O vacancy in the interfacial region between Al2O3 and the In-terminated InP(001) substrate, 5.8 Å into the amorphous Al2O3 from interface 2, the lower cation-terminated (001) face of InP against Al2O3, at a site bonded to 3 Al by DFT-r2SCAN (remark: one site in one model; a nearby site is lower; a lower state of another sort isn't counted; not converged with the cell's size; a lower structure may be missing; the same calculation in HSE06 missed its lab check) -> Et − Ev (+2/+1), InP 0.53 eV